First-principles data

Crystal  Space group  Theory  Formation energy [eV/atom]
rhombohedral ZrTiV3Fe  R3m  RPA@r2SCAN  -0.1